1. ytterbium oxybromide in No. 129, sheet, 1-layer: HSE06+D3(BJ) (remark: 4f levels left out) ionization energy 8.07 eV